Simulation summary

tetragonal ZrTiPd(001) (P4/nmm), 10.5 Å film | DFT (LDA) | density of states within about 0.2 eV of the Fermi energy: 1.910 states/eV per atom
Ca3Pt4Ga2 (C2/m), (001) surface, 16.9 Å film | DFT (LDA) (remark: doubtful: it includes the strain energy of another functional's geometry) | surface formation energy: 1.1 J/m^2
monoclinic InGaBP3(010) (Cm), 9.1 Å film | hybrid DFT (HSE06) | calculated energy band gap: 1.6 eV
monoclinic BaPt2AsSb (P21/m) | DFT (r2SCAN) (remark: doubtful) | density of states within about 0.2 eV of the Fermi energy: 0.457 states/eV per atom